Calculated properties

formula & symmetry & system & theory & remark & result & experiment \\
\hline
niobium nitride (Nb$_{5}$N$_{6}$) & P6$_{3}$/mcm & +3% biaxial strain in the (0001) plane, other dimensions held & DFT-r2SCAN & - & mean nearest-neighbour distance 2.180 Å; minimum first-shell distance around N 2.167 Å; longest center-to-vertex distance in the N coordination polyhedron 2.236 Å & - \\
hafnium niobium oxide (HfNb$_{3}$O$_{8}$) & Immm & at 6 GPa & rSCAN & - & calculated bandgap 0.00 eV & - \\
bismuth niobate (BiNbO$_{4}$) & Pmn2$_{1}$ & - & DFT-PBEsol & doubtful: it includes the strain energy of another functional's geometry & E$_{f}$ -2.04 eV atom⁻¹ & - \\
InAlN2 & Pmc21 & - & PBE+D3 & - & calculated bandgap 1.46 eV & Al0.5In0.5N (alloy, wurtzite, P63mc): optical gap = 2.56 eV (film, sputtered on sapphire, degenerate n-type 10^20-10^21 cm-3, Burstein-Moss shifted) \\
sodium gold selenide (NaAuSe) & Cmme & - & SevenNet-l3i5 (machine-learned potential) & - & average volume per atom 33.5 Å3/atom & - \\
bcc iron & - & - & DFT-PBE & - & Debye temperature derived from elastic moduli 465.9 K & Debye temperature = 453 K (calorimetric, heat capacity Debye fit) \\
intermetallic PdNi$_{6}$Al & P4/mmm & +1.6% biaxial strain in the (001) plane, other dimensions held & DFT-PBEsol & - & total magnetic moment per atom 0.30 μB/atom & - \\
niobium platinum sulfide (NbPtS$_{4}$) & C2/m & - & PET-MAD-S 1.6 (machine-learned potential) & doubtful: it includes the strain energy of another functional's geometry & E$_{f}$ -0.72 eV atom⁻¹ & - \\
scandium manganese iron oxide (Sc$_{2}$MnFeO$_{6}$) & Fm-3m & - & DFT-PBE & - & E$_{f}$ -1.96 eV atom⁻¹ & - \\
WC-type NbN & P-6m2 & -2.4% biaxial strain in the (10-10) plane, other dimensions held & PET-OMat-S (machine-learned potential) & - & frequency of the lowest Γ-point optical mode (negative values denote imaginary frequencies) 560.2 1/cm & - \\
aluminum barium niobium oxide (AlBa$_{2}$NbO$_{6}$) & P4/mmm & - & MACE-MPA-0 (machine-learned potential) & - & average volume per atom 13.4 Å3/atom & - \\
gallium(II) telluride (GaTe) & - & two-dimensional structure, +2% biaxial strain in its plane & rSCAN & - & ionization energy 5.53 eV & - \\
ReVS4 & P-3m1 & - & PBE+D3(BJ) & - & crystallographic density D$_{x}$ 6.148 g/cc; mean nearest-neighbour distance 2.365 Å; lattice parameter a 3.139 Å; lattice parameter c 23.12 Å; mean bond length between the Re site and its 6 nearest neighbours 2.395 Å & - \\
As$_{2}$Br$_{2}$MnV & Pm & +4.5% shear strain between [010] and [001] & DFT-PBEsol & - & total magnetic moment per atom 0.66 μB/atom & - \\
GeSi & P3m1 & +3.6% uniaxial strain along [11-20] & Tersoff (force field) & - & frequency of the lowest Γ-point optical mode (negative values denote imaginary frequencies) 76.01 1/cm & - \\
HfSeTe & P-6m2 & -1.5% biaxial strain in the (0001) plane, other dimensions held & rev-vdW-DF2 & - & DOS within ~0.2 eV of E$_{F}$ 0.377 states/eV per atom & - \\